{"formula": "(dimethylamino)silane at 100 °C", "xc": "B3LYP-D3(BJ) energies with OrbMol vibrations in transition-state theory and a hole-coating simulation", "log₁₀ of the slower surface's fractional coverage θ_slow": -8.58}